Calculations on Sn on Si's site near the interface of SiO2 on Si0.75Ge0.25(001) strained to Si (at a depth of 1.1 Å in amorphous SiO2 from interface 1, 4-fold coordinated by O) with TASK (remark: one site in one model; one charge is only metastable; the same calculation in HSE06 missed its lab check) yield a Fermi level position above the Si0.75Ge0.25 VBM where the stable charge state changes between 0 and -1 of 1.53 eV and a Fermi level position above the Si0.75Ge0.25 VBM where the stable charge state changes between 0 and -2 of 0.99 eV.